| Compound | Space group | Case | Theory | Remark | Result |
|---|---|---|---|---|---|
| WHfGe2Si2 | P4mm, No. 99 | - | PBEsol | - | resistivity at 300 K 21 μΩ cm |
| anti-CdI2-type Ti2O | P-3m1 | - | LDA | without LO-TO splitting | highest zone-center phonon 530 cm-1 |
| Al2SeSI2 | P-1 | - | LDA | doubtful: it relaxed to a cell whose proportions differ from the given one's by over 8% | formation energy -1.0 eV/atom |
| tetragonal YOF | P4/nmm, No. 129 | [110]–[001] shear strain: +1.5% | PBEsol | - | energy relative to the unstrained cell 0.318 meV/atom; shear stress 0.518 GPa |